compound & space group & functional & min. optical phonon freq. at Γ (imag. as negative) [cm-1] \\
\hline
Al$_3$InLa & No. 107 & PBEsol & 64.59 \\
Zr$_2$CO & No. 166 & HSE06 & 185.4 \\
Sn$_2$ScLiO$_6$ & No. 146 & LDA & 173.2 \\
ordered Si$_{0.5}$Ge$_{0.125}$Sn$_{0.375}$ & No. 25 & r2SCAN & 68.90 \\